DFT results

V2AlC (P63/mmc), H trapped at a vacancy of C, H next to 6 V
functional: DFT (r2SCAN)
vibrational energy ħω of H in the fixed host (lowest of three modes): 103 meV
vibrational energy ħω of H in the fixed host (middle of three modes): 120 meV
vibrational energy ħω of H in the fixed host (highest of three modes): 120 meV

WN (Pm-3m), H trapped at a vacancy of W, H next to 3 W, host N displaced off the lattice sites
functional: DFT (r2SCAN)
vibrational energy ħω of H in the fixed host (lowest of three modes): 97 meV
vibrational energy ħω of H in the fixed host (middle of three modes): 110 meV
vibrational energy ħω of H in the fixed host (highest of three modes): 170 meV

MoC (molybdenum monocarbide) (P-6m2), diffusion of interstitial hydrogen, H adjacent to 1 C at the highest saddle of the three-dimensional diffusion path, with host C shifted out of lattice positions
functional: DFT (r2SCAN)
vibrational energy ħω of H in the fixed host (lower of two modes across the path): 247 meV
vibrational energy ħω of H in the fixed host (higher of two modes across the path): 329 meV

Al3Sc (scandium trialuminide) (Pm-3m), interstitial hydrogen atom, lowest-energy site, H coordinated by 2 Al and 2 Sc
functional: DFT (r2SCAN)
vibrational energy ħω of H in the fixed host (lowest of three modes): 87 meV
vibrational energy ħω of H in the fixed host (middle of three modes): 124 meV
vibrational energy ħω of H in the fixed host (highest of three modes): 141 meV

Os (osmium) (P6_3/mmc), H bound to a monovacancy, H coordinated by 3 Os
functional: DFT (r2SCAN)
vibrational energy ħω of H in the fixed host (lowest of three modes): 101 meV
vibrational energy ħω of H in the fixed host (middle of three modes): 101 meV
vibrational energy ħω of H in the fixed host (highest of three modes): 154 meV

Ti2AlC (P63/mmc), H trapped at a vacancy of Ti, H next to 3 Ti, one Al atom moved from its own site to a site of Ti
functional: DFT (r2SCAN)
vibrational energy ħω of H in the fixed host (lowest of three modes): 123 meV
vibrational energy ħω of H in the fixed host (middle of three modes): 138 meV
vibrational energy ħω of H in the fixed host (highest of three modes): 139 meV

V2N (divanadium nitride) (P-31m), one H atom captured by the V monovacancy, H adjacent to 5 V and 2 N
functional: DFT (r2SCAN)
vibrational energy ħω of H in the fixed host (lowest of three modes): 91 meV
vibrational energy ħω of H in the fixed host (middle of three modes): 113 meV
vibrational energy ħω of H in the fixed host (highest of three modes): 166 meV

Re (rhenium) (P6_3/mmc), interstitial hydrogen atom, most favorable position, H 6-fold coordinated by Re
functional: DFT (r2SCAN)
vibrational energy ħω of H in the fixed host (lowest of three modes): 91 meV
vibrational energy ħω of H in the fixed host (middle of three modes): 120 meV
vibrational energy ħω of H in the fixed host (highest of three modes): 120 meV